SbAt3Br2Cl6 in P-1 by r2SCAN+rVV10 => ΔH_f -0.56 eV atom⁻¹
LiPr(CO3)2 in C2/c by DFT-r2SCAN => ΔH_f -2.31 eV atom⁻¹
Sc4NiGe8 in Pmm2 by DFT-r2SCAN => ΔH_f -0.57 eV atom⁻¹
CaLaCo4P4 in P4/mmm by DFT-r2SCAN => ΔH_f -0.93 eV atom⁻¹